## Fe1 Mn2 Si1 (I4/mmm, No. 139)
vdW-DF results
remark: doubtful
calculated bandgap energy: 0.00 eV

## Cd2 Cu1 Se4 Sn1 (Imm2, No. 44)
r2SCAN+rVV10 results
DOS within ~0.2 eV of EF: 0.277 states/eV per atom

## Ag1 Mg1 Pt3 Si1 (R3m, No. 160)
PET-OMAD-S (machine-learned potential) results
frequency of the lowest Γ-point optical mode (negative values denote imaginary frequencies): 30.34 cm⁻¹

## Al2 C3 Cr5 (R-3m, No. 166)
r²SCAN results
cell parameter a: 2.912 Å
unit-cell edge length c: 45.50 Å
theoretical density: 5.218 g/cm3
mean NN distance: 2.136 Å

## GdCu2Al3 (P6/mmm)
rMS-RPBEl results
net magnetic moment μ: 1.19 Bohr magnetons per atom

## L12 AgCu3 (Pm-3m, No. 221)
GGA-PBEsol results
Hill shear modulus: 51.33 GPa
isotropic Young's modulus in the Voigt–Reuss–Hill (VRH) scheme: 138.4 GPa
elastic stiffness coefficient c11: 188.8 GPa
elastic stiffness coefficient c12: 134.0 GPa
elastic stiffness coefficient c44: 78.04 GPa
Voigt-Reuss-Hill Poisson ratio ν_VRH: 0.348

## Bi1 C2 Zn1 Zr4 (P-6m2, No. 187)
LDA results
DOS within ~0.2 eV of EF: 0.585 states/eV per atom

## B4 In1 P4 Sb1 (R3m, No. 160)
TASK results
calculated bandgap energy: 0.00 eV